Calculated properties

orthorhombic AlBN2 (Pmc21), -3.6% biaxial strain in the (100) plane
functional: RS-DDH
theoretical bandgap energy: 6.2 eV

monoclinic TiTe3 (P21/m)
functional: rVV10
formation energy from the elements: -0.4 eV per atom